Computed values

According to HSE06 with spin-orbit coupling where it matters, over all directions, α-strontium metatantalate has a m_e* of 1.13 mₑ. At the r²SCAN, over all directions level, HfSnTe4 (Cmc21) shows a m_e* of 0.44 mₑ. According to HSE06 with spin-orbit coupling where it matters, over all directions, GaAl7N8 (Cm) has a m_e* of 0.31 mₑ. At the r²SCAN+rVV10, without spin-orbit coupling, over all directions level, CdAlSbS (Cc) shows a m_e* of 0.14 mₑ.